Calculations on a surface Mo atom (bonded to 10 Mo, and to F of the adsorbate; 0.1 Å above the adsorbate-free surface's top heavy atom) beside intact adsorbed CH3F on Mo(110) (clean surface) (adsorbed at a surface density of 0.89 × 10¹⁴ per cm²) with r2SCAN on r2SCAN+rVV10 geometries yield a Bader effective charge of molybdenum in the ground state of 0.12 e and a QTAIM charge of Mo in the presence of the core hole, including the hole's charge of -0.29 e.

With r2SCAN on r2SCAN+rVV10 geometries, we obtain for a Mo atom (bonded to 2 O and 2 Cl, and to 2 N of the surface) of intact adsorbed MoO2Cl2 on AlN(10-10) surface with every topmost Al capped by one NH2 and every topmost N by one H (adsorbed at a surface density of 1.08 × 10¹⁴ per cm²) a Bader effective charge of molybdenum in the ground state of 2.53 e.

Calculations on Mo migration by the vacancy mechanism in W in Pm-3n (on W's site, paired with a vacancy of W) with r2SCAN meta-GGA yield a Bader atomic charge of molybdenum in the transition-state configuration of 0.09 e, a μ(Mo) at the transition state of 0 μB, a transition-state relaxation volume of -6.3 Å3 and a shortest Mo-W interatomic distance at the saddle point of 2.50 angstrom.

Calculations on an extra Mo atom in ordinary-density amorphous SiO2 built by bond switching (charge +2 e, most stable site in each amorphous cell, cell-averaged) with r2SCAN meta-GGA (remark: the glass is a bond-switching model) yield a Bader effective charge of Mo, positive for electron loss of 1.51 e and a total magnetization of 4 μB.

Calculations on Mo migration by the vacancy mechanism in TiAl3 in I4/mmm (starting from Mo on Al's site and a vacancy of Al, whose lowest pair has Mo moved to Ti's site) with r2SCAN meta-GGA yield a Bader atomic charge of molybdenum in the transition-state configuration of -1.44 e, a μ(Mo) at the transition state of 0 μB, a transition-state relaxation volume of -1.5 Å3, a shortest Mo-Al interatomic distance at the saddle point of 2.69 angstrom and a shortest Mo-Ti interatomic distance at the saddle point of 2.73 angstrom.

With r2SCAN meta-GGA, we obtain for an extra Mo atom in amorphous MgSiO3 (charge +1, mean over cells' lowest sites) (remark: a learned potential made the glass) a Bader effective charge of Mo, positive for electron loss of 0.85 e and a total magnetization of 5 μB.

With r2SCAN meta-GGA, we obtain for interstitial Mo (Mo_{i}) in N6 Ta5 in P63/mcm a QTAIM atomic charge q(Mo) of 1.18 e, a magnetic moment on the Mo atom of 0 μB, a relaxation volume of 7.7 Å3, a shortest Mo-N interatomic distance of 2.13 angstrom and a shortest Mo-Ta interatomic distance of 2.69 angstrom.

Calculations on O on S's site next to W on Mo's site in 2H-MoS2 in P63/mmc (2H polytype, at the measured lattice, charge 0, atom: Mo with 1 O at 2.08 Å and 5 S at 2.39 to 2.41 Å, 2.1 Å from the defect) with r2SCAN meta-GGA yield a ground-state partial charge on molybdenum from Bader analysis of 1.38 e and a Δq_Bader(Mo) relative to the pristine bulk of 0.12 e.